Calculated properties

(201)-oriented Al2HfO7Sr2 surface [P-421m] | DFT (r2SCAN) | VBM depth below vacuum 5.70 eV
(010)-oriented NH4Cu2F5·NH3 surface [Cc] | r2SCAN+rVV10 | VBM depth below vacuum 6.42 eV
La2HfO5 [C2/c], (311) surface | DFT (r2SCAN) | VBM depth below vacuum 5.97 eV
Ag2MnCO2F5 [P-1], (001) surface | DFT (r2SCAN) | VBM depth below vacuum 5.88 eV
(110)-oriented AlLaO6SrTi surface [F-43m] | DFT (r2SCAN) | VBM depth below vacuum 6.46 eV
(11-20)-oriented Cd4Hg3I2Te6 surface [P3m1] | DFT (r2SCAN) | VBM depth below vacuum 5.50 eV
(010)-oriented GaInS3 surface [Pnnm] | r2SCAN+rVV10 | VBM depth below vacuum 7.05 eV
(100)-oriented AlNaO2 surface [P41212] | r2SCAN+rVV10 | VBM depth below vacuum 5.03 eV